First-principles data

We ran r2SCAN on Ca$_2$SnO$_2$S$_2$ (C2/m) (at a temperature of 300 K) and found that its cubic forces at classical thermal displacements percent of harmonic is 18, its four phonon percent of heat carrying phonons scattering is 12 and its tunnelling percent of conductivity is 6. When Mg2InSbN4 (Pmn21) is calculated with r2SCAN, the mean on site force constant (Mg) is 174 N/m, the mean on site force constant (In) is 234 N/m, the mean on site force constant (Sb) is 488 N/m and the mean on site force constant (N) is 245 N/m. We ran PBEsol+SOC on ordered Ta$_{0.5}$Nb$_{0.5}$Mn (P4/mmm) and found that its superconducting temperature at other mu star (0.10) is 0.00 K and its superconducting temperature at other mu star (0.16) is 0.00 K. We ran HSE06+SOC on Zn4Te3Se (P-43m) and found that its undoped carriers of each sign (900 K) is 3.2e+14 per cm³.